With r2SCAN+rVV10, we obtain for an isolated slab with 2 metal-atom layers built from bulk non-polar Pbcn HfO<sub>2</sub> in the (100) orientation (indexed with a = 4.9 Å, b = 5.7 Å, c = 5.2 Å, no adsorbates) (remark: not checked against measurements; the film left that phase as it relaxed, and what it became depends on the search; the k-mesh can miss a band edge) an IP (average of both sides) of 6.60 eV, an electron affinity χ (two-surface average) of 1.98 eV and a calculated E<sub>gap</sub> (counting any surface states) of 4.62 eV.

With RPBE//rev-vdW-DF2, we obtain for the RuHCl(CO)<sub>3</sub> adsorbate on Ru(0001) (remark: the same calculation in rev-vdW-DF2 missed its lab check; a ligand is bound by another atom than usual; some starts fell apart, so it may be short-lived) a ΔE<sub>form</sub>, energy zero set by solid Ru and CH<sub>4</sub>, H<sub>2</sub>O, HCl and H<sub>2</sub> gases of 3.99 eV.

With r2SCAN+rVV10, we obtain for La-doped wurtzite Al<sub>0.67</sub>Sc<sub>0.33</sub>N with La on 8.33% of cation sites ((0001) film under -2% biaxial strain, one quasirandom Al<sub>28</sub>Sc<sub>16</sub>La<sub>4</sub>N<sub>48</sub> supercell, lowest of the unconstrained polarization-reversal paths found, 48 f.u. reversed) (remark: not checked against measurements) an energy barrier for polarization reversal of 61.2 meV per formula unit.

Calculations on the Cu–H complex (Cu<sub>Zn</sub>–H<sub>i</sub>) in zinc monoxide (charge +1, spin 1/2, about Cs symmetry, nucleus: Zn with 4 O at 1.96 to 2.02 Å, 3.04 Å from the atom with the most spin, mean of 2 alike) with PBEsol on HSE06 geometries (remark: the isotropic part lacks core polarization) yield an isotropic part of the zinc-67 hyperfine coupling of -2.83 MHz and a Zn-67 anisotropic HFCC A<sub>dip</sub> (A∥ = A<sub>iso</sub> + 2A_dip) of -0.56 MHz.

With HSE06 on r2SCAN geometries, we obtain for the (11-20) IDB* in gallium mononitride (space group P6<sub>3</sub>mc) (repeat distance 30 Å) (remark: not checked against measurements; a shift away from the gap comes only from the repetition) a calculated BGN of -0.010 eV, a ΔE<sub>VBM</sub> (E<sub>VBM</sub> minus that of the perfect crystal) of 0.006 eV and a CBM shift relative to the perfect crystal of 0.016 eV.

With ωB97M(2) with measured sublimation enthalpies, we obtain for the reaction RhF6(g) + 3 [AlH(CH3)2]2(g) → Rh(s) + 1/2 Al(CH3)3(g) + 5 Al(CH3)2F(g) + 1/2 Al(CH3)F2(g) + 3 H2(g) (remark: the same calculation in ωB97M-V missed its lab check) a ΔH(298 K) of reaction of -16.48 eV.

Calculations on the P–H complex (P<sub>Si</sub>–H<sub>i</sub>) in β-trisilicon tetranitride (M<sub>tot</sub> = 0 μ_B at q = +2, M<sub>tot</sub> = 1 μ_B at q = +1, metastable state at q = +2) with DD-r2SCAN (remark: a lower electronic state was found; it has rearranged away from the named sites; one charge is never the lowest (negative U); the pair isn't bound at some charges; from an extrapolated curve; such values missed their lab check) yield a structural relaxation energy of the q = +1 state from the atomic positions of the q = +2 state of 2.69 eV.

With DFT (r2SCAN), we obtain for an O atom (neighbours Ga at 1.86 Å (which has 4 O), Zn at 2.05 Å (4 O), Zn at 2.10 Å (5 O), Ga at 2.14 Å (5 O); 5.52 Å from the defect) at an O vacancy holding one H (charge 0; as H on metal; the missing O was bonded to 2 Ga; nearest metals Ga at 1.8 Å, Ga at 2.5 Å, Zn at 2.7 Å, Ga at 2.8 Å and Zn at 3.0 Å) in amorphous In-Ga-Zn-O (In:Ga:Zn = 1:4:1) (remark: not checked against measurements; a learned potential made the glass; this form is never the stable one in HSE06) an isotropic hyperfine interaction constant of the ¹⁷O nucleus of -61.2 MHz, a smallest-magnitude principal component of the oxygen-17 hyperfine interaction of -47.1 MHz, a ¹⁷O HFC tensor principal value of intermediate magnitude of -47.2 MHz and a largest-magnitude principal component of the oxygen-17 hyperfine interaction of -89.3 MHz.

Calculations on a neutral Ta atom interacting with a second neutral Ta atom in vacuum (lowest electronic state obtained, classical binary collision, repulsive part of the potential only, energy in the centre-of-mass frame) with scalar-relativistic LDA (remark: not checked against measurements) yield a transport cross section at 100 eV of 4.85 Å², a transport cross section at 300 eV of 3.36 Å², a transport cross section at 1000 eV of 2.08 Å² and a transport cross section at 3000 eV of 1.24 Å².

With r2SCAN on HSE06 geometries, we obtain for interstitial Mo in diamond cubic Si (space group Fd-3m) (charge +1, spin 1/2, about C3v symmetry, nucleus: Si with 4 Si at 2.34 to 2.35 Å, 4.83 Å from the atom with the most spin) (remark: sensitive to the k-mesh; rough, as it's sensitive to the k-mesh; the isotropic part lacks core polarization) a Fermi-contact hyperfine coupling a for silicon-29 of -34.9 MHz and a ²⁹Si dipolar hyperfine coupling T (A∥ = a<sub>iso</sub> + 2T) of -7.38 MHz.

With DFT (r2SCAN), we obtain for oxygen vacancy in amorphous indium–gallium oxide (In:Ga atomic ratio 1:1) (independent structural model 7 with 180 atoms) (remark: a learned potential made the glass; not checked against measurements) a ⟨E⟩ over all locally relaxed O sites minus E of the most stable configuration found, charge state +2 of 1.64 eV and an energy standard deviation over every O site, q = +2, local relaxation only of 0.79 eV.

Calculations on the gas-phase dissociative electron attachment e⁻ + SiMe3(NEtMe) → SiMe3 + NEtMe⁻ with PBE0-D3(BJ)//ωB97X-D3(BJ) (remark: not checked against measurements) yield a thermochemical threshold at 0 K of 3.31 eV.